Calculated properties

Formula & System & Method & Remark & Forward activation barrier from the adsorbed reactant [eV] & ETS − E(separately adsorbed products) [eV] & ΔETS relative to the clean surface (gas-phase reference for both) [eV] \\
\hline
conversion of surface-bound CN to surface C and surface N on ruthenium (0001) already carrying 3.9 CN per square nanometre & in-plane cell area 1.02 nm² & rev-vdW-DF2 & this method missed its lab check on clean surfaces' barriers & 1.50 & 2.03 & 0.65 \\